Simulation summary

monoclinic CaAgZn (C2/m), (001) face, thickness t = 15.9 Å; GGA-PBEsol; surface energy: 0.70 J/m2
TiTaSi2 (P-6m2); PET-OMAD-S (machine-learned potential); formation energy: -0.47 eV/atom
orthorhombic Cd3S2Se (Imm2), (010) face, thickness t = 6.3 Å; r²SCAN; calculated smallest direct gap: 1.918 eV
cubic NbW (Pm-3m); GGA-PBE; transverse speed of sound in a polycrystal: 2.441 km/s; elastic Debye temperature: 318.1 K